DFT-r2SCAN predicts that Y2ScIn2 intermetallic (space group Immm) has a theoretical band gap of 0.00 eV.

DFT-r2SCAN gives Mg17In12 intermetallic (space group I-43m) a volume of 23.2 Å³ per atom.

DFT-r2SCAN predicts that NiPt2 intermetallic (space group P-3m1) has a unscreened plasma energy of free electrons of 6.85 eV, a least unscreened plasma energy over polarisations of 2.91 eV, a plasmonic quality −ε1/ε2 at 633 nm of 0.63, a sunlight absorbed by an opaque piece of 25 %, a daylight through a 10 nm film of 17 % and a width of hyperbolic range of 0.09 eV.

r²SCAN+U shifted to the HSE06 gap gives Li2ZnMn3O8 (lithium zinc manganese oxide) (space group P2_13) a refractive index at long wavelengths of 2.25, an electronic permittivity of 5.08, a refractive index at 589 nm of 2.35, a Abbe number of 17, an onset of direct absorption at 1 per μm of 3.74 eV and a theoretical onset above band gap of 0.26 eV.

r²SCAN+U shifted to the HSE06 gap predicts that RbUBr4 (rubidium uranium bromide) (space group C2/c) has a refractive index at 589 nm (along c) of 1.05, a refractive index at 589 nm (perpendicular to the bc plane) of 1.91 and a refractive index at 589 nm (along b) of 1.94.

DFT-r2SCAN gives Y3Cu2In intermetallic (space group P4/mmm) a permittivity at 633 nm (ε1) of 0.71 and a permittivity at 633 nm (ε2) of 14.

DFT-r2SCAN gives Ba3PdAu intermetallic (space group C2/m) a theoretical band gap with spin-orbit coupling of 0.00 eV.

r²SCAN+U gives BiCo(PO4)2 (space group P-3m1) an electron effective mass of 5.60 electron masses.